{"compound": "2L-Ni(OH)2", "method": "r2SCAN+rVV10", "remark": "this method failed a lab check: normal stiffness", "normal stiffness [GPa/nm]": 177}
{"compound": "2L-MgI2", "method": "r2SCAN+rVV10", "remark": "this method failed a lab check: normal stiffness", "normal stiffness [GPa/nm]": 32.5}
{"compound": "2L-ZrSiTe", "method": "r2SCAN+rVV10", "normal stiffness [GPa/nm]": 38.8, "shear stiffness [GPa/nm]": 38.2, "gap between the layers' outermost nuclei [Å]": 2.96}
{"compound": "2L-Ni2PTe2", "method": "r2SCAN+rVV10", "normal stiffness [GPa/nm]": 46.9, "shear stiffness [GPa/nm]": 4.27, "gap between the layers' outermost nuclei [Å]": 3.56}
{"compound": "2L-Bi2S3", "method": "r2SCAN+rVV10", "normal stiffness [GPa/nm]": 39.4, "shear stiffness [GPa/nm]": 16.4, "gap between the layers' outermost nuclei [Å]": 2.79}
{"compound": "2L-(IO)2SO4", "method": "r2SCAN+rVV10", "remark": "this method failed a lab check: normal stiffness", "normal stiffness [GPa/nm]": 86.4}
{"compound": "bilayer ScOI", "method": "r2SCAN+rVV10", "remark": "this method failed a lab check: normal stiffness", "normal stiffness [GPa/nm]": 37.8}
{"compound": "2L-TiTe3", "method": "r2SCAN+rVV10", "normal stiffness [GPa/nm]": 57.2, "shear stiffness [GPa/nm]": 13.2, "gap between the layers' outermost nuclei [Å]": 3.35}